[r2SCAN meta-GGA] cubic barium tetrafluoroborate (Fm-3m): crystallographic density D_x = 2.48 g/cm^3
[DFT (PBE)] tetragonal Cs5MnSe4 (I-4): crystallographic density D_x = 3.92 g/cm^3, signed distance to the hull of all other phases (positive above) = 81 meV/atom, cohesive energy per atom = 2.73 eV/atom, density of states at the Fermi energy = 0.92 per eV per atom
[r2SCAN meta-GGA] BeHPO4·H2O (Cc): crystallographic density D_x = 2.26 g/cm^3, signed distance to the hull of all other phases (positive above) = 10 meV/atom, cohesive energy per atom = 4.76 eV/atom
[r²SCAN+U] tetragonal Sr3VO5 (P4/mmm): crystallographic density D_x = 5.13 g/cm^3, signed distance to the hull of all other phases (positive above) = 16 meV/atom, density of states at the Fermi energy = 0.09 per eV per atom
[r2SCAN meta-GGA] orthorhombic BiCdO2Br (Cmcm): crystallographic density D_x = 7.40 g/cm^3, signed distance to the hull of all other phases (positive above) = 21 meV/atom, cohesive energy per atom = 3.30 eV/atom
[r²SCAN+rVV10] tetragonal V2Ru (I4/mmm): crystallographic density D_x = 8.58 g/cm^3, cohesive energy per atom = 5.89 eV/atom, density of states at the Fermi energy = 0.666 per eV per atom
[r2SCAN meta-GGA] LiSrInAs2 (I-4m2): crystallographic density D_x = 5.02 g/cm^3, signed distance to the hull of all other phases (positive above) = 21 meV/atom, cohesive energy per atom = 3.19 eV/atom
[r²SCAN+rVV10] Ti2N2ClF (P21/m): crystallographic density D_x = 3.35 g/cm^3, cohesive energy per atom = 5.79 eV/atom
[r2SCAN meta-GGA] rhombohedral Cm2SeF4 (R-3m): crystallographic density D_x = 9.83 g/cm^3, signed distance to the hull of all other phases (positive above) = -7 meV/atom, cohesive energy per atom = 5.70 eV/atom
[r2SCAN meta-GGA] orthorhombic Na2CdCl4 (Pbam): crystallographic density D_x = 3.02 g/cm^3, signed distance to the hull of all other phases (positive above) = 5 meV/atom, cohesive energy per atom = 2.99 eV/atom
[DFT (PBEsol)] rhombohedral PbCoF6 (R-3): crystallographic density D_x = 5.66 g/cm^3, density of states at the Fermi energy = 0.81 per eV per atom
[r²SCAN+U] monoclinic LiMnFe4O8 (C2/m): crystallographic density D_x = 4.73 g/cm^3, signed distance to the hull of all other phases (positive above) = 5 meV/atom
[r²SCAN+rVV10] simple cubic elemental antimony: crystallographic density D_x = 6.99 g/cm^3, signed distance to the hull of all other phases (positive above) = 44 meV/atom, cohesive energy per atom = 2.75 eV/atom, density of states at the Fermi energy = 0.46 per eV per atom [experiment: Sb (R-3m): cohesive energy 63.2 kcal/mol (enthalpy of atomization); Sb (rhombohedral, R-3m): density 6.7 g/cm³ (293 K)]
[r2SCAN meta-GGA] YMn2Ir4Si2 (I4/mmm): crystallographic density D_x = 12.28 g/cm^3, signed distance to the hull of all other phases (positive above) = 10 meV/atom, cohesive energy per atom = 6.23 eV/atom, density of states at the Fermi energy = 0.26 per eV per atom
[r2SCAN meta-GGA] 2H-tungsten sulfide selenide: crystallographic density D_x = 8.05 g/cm^3, signed distance to the hull of all other phases (positive above) = 8 meV/atom
[r2SCAN meta-GGA] Li2MnIn (F-43m): crystallographic density D_x = 4.36 g/cm^3, cohesive energy per atom = 2.40 eV/atom, density of states at the Fermi energy = 0.181 per eV per atom